DFT results

| crystal | functional | remark | result |
|---|---|---|---|
| I4/mcm KN₃(100)/Pnma SnS(100) interface | r2SCAN+rVV10 | - | work of separation W_sep 0.24 J/m2; shortest distance across the interface 2.97 Å; potential step due to the interface dipole -0.22 eV |
| Fm3̄m TaC(100)/P6̄m2 WN(101̄0) interface | r2SCAN+rVV10 | - | work of separation W_sep 1.25 J/m2; shortest distance across the interface 2.36 Å; contact potential difference -1.34 eV |
| W(110) on CaO(110) (rock salt structure) | r2SCAN+rVV10 | this method failed a lab check: a work of adhesion's change between two substrates | work of separation W_sep 1.62 J/m2; work of adhesion (limited to the metal's work of cohesion) 1.62 J/m2; contact angle 126 deg |
| Fddd Sc₂S₃(001)/Fm3̄m K₂Pt(110) interface | r2SCAN+rVV10 | - | work of separation W_sep 1.17 J/m2; shortest distance across the interface 2.51 Å; potential step due to the interface dipole 2.32 eV |
| Pm-3m FeCo(110) on P-6m2 WC(10-10) | r2SCAN+rVV10 | - | work of separation W_sep 4.86 J/m2; shortest distance across the interface 1.89 Å; contact potential difference -0.39 eV |
| I4̄2d CuGaTe₂(110)/P4/nmm LaOF(100) interface | r2SCAN+rVV10 | - | work of separation W_sep 1.01 J/m2; shortest distance across the interface 1.87 Å; potential step due to the interface dipole 2.52 eV |
| Pmmn Cu₃Sn(001)/P4/mbm Nb₃Si₂(100) interface | r2SCAN+rVV10 | - | work of separation W_sep 3.12 J/m2; shortest distance across the interface 2.30 Å; contact potential difference 1.18 eV |
| Fm-3m RbI(100) on I4/mmm Ba2ZrO4(001) | r2SCAN+rVV10 | - | work of separation W_sep 0.27 J/m2; shortest distance across the interface 2.92 Å; potential step due to the interface dipole 0.52 eV |